Simulation summary

ZnBeS$_2$ (#31)
functional: SevenNet-l3i5 (machine-learned potential)
G$_{Hill}$: 39.21 GPa
isotropic Young's modulus in the Voigt–Reuss–Hill (VRH) scheme: 101.0 GPa
Poisson's ratio (Voigt–Reuss–Hill average): 0.288
polycrystalline longitudinal elastic wave velocity v$_l$: 6.263 km/s
v$_t$ (polycrystal): 3.418 km/s
Debye temperature Θ$_D$ from the average sound velocity: 440.2 K